Computed values

| crystal | symmetry | system | method | remark | result |
|---|---|---|---|---|---|
| 2H-MoS$_2$ | - | titanium at the molybdenum position complexed with interstitial hydrogen, 2H polytype, at the measured lattice, charge -1, Cs symmetry, local vibrational mode: the 3rd highest of 3, a bend or wag of H across its bond to S | r2SCAN | the structure may be metastable in r2SCAN | harmonic frequency 525 cm⁻¹; harmonic LVM frequency with S-34 replacing one S-32 atom located 1.35 Å from the defect's H atom 524 cm⁻¹ |
| (2×2)-O/Ru(0001), 0.25 ML in hcp hollow sites | - | band of the Ru-O stretch of O bonded to three Ru and Si (one mode per cell) at the reacting site after the step SiMe3(NMe2) → SiMe3* + NMe2*, 1.0 nm² surface cell | rev-vdW-DF2 | the product may have lower forms | average length of the bonds undergoing the stretching vibration 2.169 angstrom |
| additional He atom in a-Ta$_2$N | - | in one cell, at the most stable site, with nearby atoms N 2.24, Ta 2.25, N 2.42, N 2.45, N 2.50, Ta 2.81 Å away | r2SCAN | a learned potential made the glass | Bader effective charge of He -0.07 e; partial atomic volume Ω_He (rough estimate) 5.9 Å³; largest displacement of any host atom (here N) 1.03 angstrom |
| formation of RuCl(CO)3* and AlCl* from RuCl2(CO)3* and Al* on the Al/Ru-terminated RuAl (110) facet | - | - | optB88-vdW//rev-vdW-DF2 | this method puts whole depositions too far uphill | ΔE$_r$ (each adsorbed species calculated separately) -1.07 eV |
| bixbyite Dy$_2$O$_3$ | - | cobalt at the dysprosium position, Wyckoff 8a site, 6-fold coordinated by O, mean neighbour distance 2.28 Å | r2SCAN with HSE06 band edges | this method missed its lab check on levels | zero-phonon line (ZPL) for electron capture at q = 0 3.03 eV; reorganisation energy λ for electron capture by a centre of charge 0 0.87 eV; mean phonon energy E$_{ph}$ for capture of an electron by the 0 charge state 59 meV; lower-bound Huang-Rhys factor for capture of an electron by the defect with charge 0 14.7; classical barrier for nonradiative electron capture in the 0 charge state 1.35 eV; emission linewidth at 300 K for electron capture by the 0 charge state 0.59 eV |
| monoclinic ZrO$_2$ | P2$_1$/c, monoclinic | fluorine at the oxygen position complexed with lanthanum at the zirconium position, charge +1, spin 1/2, on the O site with 3 Zr at a mean 2.09 Å, about C1 symmetry, nucleus: Zr with 7 O at 2.03 to 2.32 Å, 3.95 Å from the atom with the most spin | PBEsol on HSE06 geometries | a lower, rearranged state exists; the isotropic part lacks core polarization | b(⁹¹Zr) (axial hf coupling, A∥ = a + 2b) -4.16 MHz |
| a-InGaZnO (In:Ga:Zn = 1:1:4) | - | Zn atom (bonded to 5 O; 3.80 Å from the defect) at interstitial H (charge -1; as a hydroxyl; nearest metals Zn at 2.5 Å, Zn at 2.7 Å, Zn at 2.8 Å, Zn at 2.8 Å and Ga at 3.0 Å) | HSE06 on r2SCAN geometries | such values missed their lab check; a learned potential made the glass; metals trap two of the electrons, and in HSE06 such forms are almost never as stable as charge +1 | ⁶⁷Zn quadrupolar coupling constant C_Q 27.3 MHz |
| monoclinic HfO$_2$(001) hydroxylated to 7.6 bridged OH groups/nm² | - | N atom (in C2H6HfN; bonded to 2 C and Hf) of the adsorbed product of the step O-H* + (O)2Hf(NMe2)2* → (O)3Hf(NMe2)* + HNMe2 (earlier: Hf(NMe2)4 binds at O-H and loses NMe2 as HNMe2, then the grafted group loses NMe2 as HNMe2 to another O-H), coverage 0.95 × 10¹⁴ cm⁻² | PBEsol ΔSCF on r2SCAN+rVV10 geometries | its lab check passed, but had no case like this; the product may have lower forms | E$_B$(N 1s) (adsorbate-free surface E$_{vac}$ = 0, calibrated to one experimental line) 402.48 eV |
| amorphous SiO2 with 4.1 OH per nm² | - | etch step (*O)2SiF2 + HF(g) + MeOH(g) → (*O)SiF3 + *OH + CH3OH(g) (HF breaking the Si-O back bond, with MeOH as the proton's relay; once the site has reacted with 1 HF), at the Si that starts bonded to F at 1.57, F at 1.58, O at 1.60 and O at 1.61 Å, whose 1.61 Å bond breaks, 1.45 nm² cell | HSE06-D3(BJ)//r2SCAN+rVV10 with a CCSD(T) cluster correction | r2SCAN+rVV10 missed its lab check on barriers; a higher saddle may lie on the way; one patch of a glass that a learned potential made; one site of one small amorphous model; the surface is metastable, as it has a lower form | ΔE‡_rev (adsorbed products → TS) 0.31 eV |
| Ir | Fm$\bar{3}$m, cubic | H_i-N_i defect pair, 108-atom host supercell | PBEsol on rescaled r2SCAN geometries | not checked against measurements; only an order of magnitude, with no vibrational entropy | base-10 logarithm of the mass-action constant for pair formation at 100 °C (dilute solution, concentrations per host atom) 1.4; base-10 logarithm of the mass-action constant for pair formation at 400 °C (dilute solution, concentrations per host atom) 1.3 |
| aqueous [Ru(C2H4NO2)(OH)3(H2O)] | - | octahedral, triplet, ligand bound by 1 amine N and 1 carboxyl O; ligand, in any protonation state: glycinate | ωB97M-V/SMD//B3LYP-D4 with 12 explicit outer waters | - | total charge on the outer waters from IAO population analysis -0.01 e |
| GaN | - | silicon at the gallium position complexed with interstitial fluorine, charge 0, Cs symmetry, local vibrational mode: the 6th highest of 10 found about its light atoms, shared by the defect's F and Si, in a phonon gap | r2SCAN | its lab check passed, but had no case like this; further local modes may be missing | isotopic shift Δν in the harmonic approximation (³⁰Si relative to ²⁸Si at the Si atom of the defect) -2.7 cm⁻¹ |